First-principles data

rhombohedral Ba2LaRuO6 (space group R-3), substitutional As on the O site, sublattice concentration 1/18
functional: HSE06 hybrid DFT
remark: not the ground state
total spin magnetic moment of the cell: 8 μB
largest local spin magnetic moment μ_spin: 1.856 μB

rhombohedral K3MoO3F3 (space group R3), substitutional Cl on the O site, sublattice concentration 1/12
functional: GAM
total spin magnetic moment of the cell: 1 μB
largest local spin magnetic moment μ_spin: 0.822 μB

cubic lanthanum(III) oxide (space group Ia-3), substitutional K on the La site (site 1 of 2), sublattice concentration 1/16
functional: r2SCAN meta-GGA
total spin magnetic moment of the cell: 2 μB
largest local spin magnetic moment μ_spin: 0.152 μB

trigonal ordered CuGa0.75Al0.25O2 (space group P-3m1), substitutional N on the O site (site 1 of 4), N doping level: 3.12%
functional: r2SCAN meta-GGA
total spin magnetic moment of the cell: 1 μB
largest local spin magnetic moment μ_spin: 0.174 μB

HfS3 (space group P21/m), Ru substituting for S (site 2 of 3), 16.7% Ru
functional: r2SCAN meta-GGA
remark: doubtful: the moment doesn't fit the electron count, so bands are partly filled on this k-mesh
total spin magnetic moment of the cell: 1.196 μB
largest local spin magnetic moment μ_spin: 0.929 μB

cubic TiCr2Mn (space group F-43m), neutral Ti vacancy, calculated in a cell of 32 atoms
functional: GGA-PBEsol
remark: doubtful
total spin magnetic moment of the cell: 1.61 μB

rutile germanium oxide, substitutional vanadium on the Ge site, sublattice concentration 1/8
functional: r2SCAN meta-GGA
total spin magnetic moment of the cell: 1 μB
largest local spin magnetic moment μ_spin: 0.873 μB

M'-YTaO4 (space group P2/c), Ru substituting for Ta, 1 in 4
functional: r2SCAN+D3(BJ)-ATM
total spin magnetic moment of the cell: 3 μB

RbKAg2Te2 (space group P-3m1), Pb substituting for Ag, 1 in 8
functional: AM05
remark: doubtful: the moment doesn't fit the electron count, so bands are partly filled on this k-mesh
total spin magnetic moment of the cell: 0.889 μB
largest local spin magnetic moment μ_spin: 0.494 μB

2H-ScCuO2, substitutional Sr on the Sc site, sublattice concentration 1/8
functional: r2SCAN+D3(BJ)
total spin magnetic moment of the cell: 1 μB
largest local spin magnetic moment μ_spin: 0.124 μB

tetragonal silver aluminium telluride (AgAlTe2) (space group I-42d), substitutional Ti on the Al site, sublattice concentration 1/8
functional: r2SCAN+rVV10
total spin magnetic moment of the cell: 1 μB
largest local spin magnetic moment μ_spin: 0.959 μB

trigonal UV2O6 (space group P-31m), neutral O vacancy, calculated in a cell of 27 atoms
functional: GGA-PBEsol
total spin magnetic moment of the cell: 14 μB
largest local spin magnetic moment μ_spin: 1.292 μB

triclinic ordered GaTe0.125Se0.625S0.25 (space group P1), substitutional P on the S site (site 1 of 2), sublattice concentration 1/4
functional: B1WC
remark: doubtful
total spin magnetic moment of the cell: 0.500 μB
largest local spin magnetic moment μ_spin: 0.102 μB

Mg2Ga2S2Se3, substitutional Cl on the S site in a sheet, Cl doping level: 12.5%
functional: r2SCAN meta-GGA
remark: doubtful
total spin magnetic moment of the cell: 0.000 μB
largest local spin magnetic moment μ_spin: 0.000 μB

orthorhombic RuAl2 (space group Fddd), substitutional Mn on the Ru site, Mn doping level: 12.5%
functional: r2SCAN meta-GGA
total spin magnetic moment of the cell: 0.926 μB
largest local spin magnetic moment μ_spin: 2.092 μB

Ca4NiO6 (space group R-3c), Se substituting for O, 1 in 24
functional: r2SCAN meta-GGA
total spin magnetic moment of the cell: 2 μB

spinel nickel germanate, substitutional Rh on the Ni site, sublattice concentration 1/8
functional: r2SCAN meta-GGA
total spin magnetic moment of the cell: 15 μB
largest local spin magnetic moment μ_spin: 1.681 μB

rhombohedral ZnOsF6 (space group R-3), substitutional Nb on the Os site, sublattice concentration 1/4
functional: r2SCAN+D3(BJ)-ATM
total spin magnetic moment of the cell: 5.001 μB

tetragonal ordered In0.8Al0.2Sb (space group I-4), substitutional Ti on the Al site, sublattice concentration 1/4
functional: BEEF-vdW
remark: doubtful: the moment doesn't fit the electron count, so bands are partly filled on this k-mesh
total spin magnetic moment of the cell: 0.750 μB
largest local spin magnetic moment μ_spin: 0.699 μB

hexagonal magnesium boron nitride, substitutional Pd on the B site, sublattice concentration 1/8
functional: r2SCAN+rVV10
total spin magnetic moment of the cell: 1 μB
largest local spin magnetic moment μ_spin: 0.587 μB

trigonal HfTi2SiC4 (space group P3m1), substitutional In on the Ti site (site 1 of 2), sublattice concentration 1/8
functional: DFT-LDA
remark: doubtful
total spin magnetic moment of the cell: 0.001 μB
largest local spin magnetic moment μ_spin: 0.000 μB

monoclinic titanium trisulfide (TiS3) (space group P2_1/m), substitutional Co on the Ti site, sublattice concentration 1/8
functional: SOGGA
remark: doubtful: the moment doesn't fit the electron count, so bands are partly filled on this k-mesh
total spin magnetic moment of the cell: 0.769 μB
largest local spin magnetic moment μ_spin: 0.371 μB

rhombohedral Co3Al3Si (space group R-3m), neutral interstitial Si, calculated in a cell of 28 atoms
functional: AM05
remark: doubtful
total spin magnetic moment of the cell: 0.001 μB

orthorhombic CsFeF4 (space group Pbcm), substitutional Co on the Fe site, Co doping level: 12.5%
functional: r2SCAN meta-GGA
remark: not the ground state
total spin magnetic moment of the cell: 39 μB
largest local spin magnetic moment μ_spin: 4.153 μB

Mg2Rh5NiB2 (space group P4/mbm), neutral Ni vacancy, 40-atom cell
functional: HSE06 hybrid DFT
remark: doubtful
total spin magnetic moment of the cell: 4.207 μB

monoclinic B8PAs6Sb (space group Cm), neutral As vacancy (site 4 of 6), calculated in a cell of 32 atoms
functional: r2SCAN meta-GGA
total spin magnetic moment of the cell: 1 μB
largest local spin magnetic moment μ_spin: 0.235 μB

monoclinic ordered MgGe0.5Si0.5O3 (space group P2_1/c), neutral Ge vacancy, calculated in a cell of 40 atoms
functional: optB88-vdW
total spin magnetic moment of the cell: 4.001 μB
largest local spin magnetic moment μ_spin: 0.448 μB

tetragonal Y6ZnGeN8 (space group P-42m), neutral interstitial Y, calculated in a cell of 32 atoms
functional: r2SCAN meta-GGA
remark: doubtful: the moment doesn't fit the electron count, so bands are partly filled on this k-mesh
total spin magnetic moment of the cell: 2.185 μB
largest local spin magnetic moment μ_spin: 0.102 μB

cubic Fr2CuF6 (space group Fm-3m), substitutional Ag on the Cu site, sublattice concentration 1/4
functional: r2SCAN+rVV10
total spin magnetic moment of the cell: 4 μB
largest local spin magnetic moment μ_spin: 0.666 μB

rhombohedral La6IrO12 (space group R-3), neutral O vacancy (next to 4 La), calculated in a cell of 38 atoms
functional: GGA-PBEsol
total spin magnetic moment of the cell: 4 μB
largest local spin magnetic moment μ_spin: 0.972 μB

monoclinic CaGa4O7 (space group C2/c), substitutional P on the O site (site 1 of 4), sublattice concentration 1/14
functional: AM05
remark: doubtful: the k-mesh, or the interpolation on it, may be too coarse
total spin magnetic moment of the cell: 0.499 μB
largest local spin magnetic moment μ_spin: 0.149 μB

AgBiSBr2 (space group Cmcm), neutral Ag vacancy, 30-atom cell
functional: rVV10
remark: doubtful
total spin magnetic moment of the cell: 0.367 μB
largest local spin magnetic moment μ_spin: 0.045 μB